DFT results

compound & symmetry & functional & result & measured \\
\hline
Hf₇C₅Cl₄ & P3m1, no. 156 & r2SCAN & magnetization M 0.0 Bohr magnetons per atom & - \\
hafnium trisulfide (HfS₃) & P2₁/m, no. 11 & r2SCAN+rVV10 & ρ 5.58 g/cm3; decomposition energy (negative if stable) -39 meV/atom; cohesive energy per atom 5.37 eV/atom & density 5.7 g/cm³ \\